BaSr2TaN3 in Amm2 / SCAN0 (remark: doubtful: it includes the strain energy of another functional's geometry) / ΔE_mix vs. Cmcm Sr3TaN3 and Cmcm Ba3TaN3 24.64 meV/atom